[DFT-HSE06] wurtzite gallium mononitride (P6_3mc), Mn–Li defect pair (Mn_Ga–Li_Ga), charge +1, spin 1/2, about Cs symmetry, nucleus: Ga with 4 N at 1.92 to 1.96 Å, 6.12 Å from the atom with the most spin, mean of 2 alike (remark: the ground state is unsure; may not be the lowest state of this charge; may be spin-contaminated; the isotropic part lacks core polarization): principal ⁶⁹Ga hyperfine value (smallest in size) = 93.2 MHz, principal ⁶⁹Ga hyperfine value (middle in size) = 93.8 MHz, principal ⁶⁹Ga hyperfine value (largest in size) = 94.5 MHz